Computed values

Calculations on monoclinic La3In4Ga2 in C2/m with r²SCAN yield an average QTAIM atomic volume of La of 25.7 Å³, an average QTAIM atomic volume of In of 30.5 Å³ and an average QTAIM atomic volume of Ga of 25.9 Å³.